bare Ge(100) slab with p(2×2) dimer buckling, surface Ge atom (bonded to 3 Ge, and to N of the adsorbate; 0.5 Å below the adsorbate-free surface's top heavy atom; one of 3 alike) beside the adsorbed product of the step Sn(NMe2)4 → Sn(NMe2)3* + NMe2*, surface coverage 0.78 nm⁻²; r2SCAN on r2SCAN+rVV10 geometries (remark: the product may have lower forms); Ge Bader charge (ground state): 0.31 e; Ge Bader charge (core-hole state, incl. hole charge): 0.10 e; difference between the highest and lowest initial-state Ge 3d5/2 shifts of like atoms: 0.48 eV